First-principles data

Sc2GaAl2N5 (R3m), Hg substituting for Al (site 2 of 2), 1 in 8; LDA (remark: doubtful); net spin moment of the cell 0.374 μB; largest spin moment on one atom 0.049 μB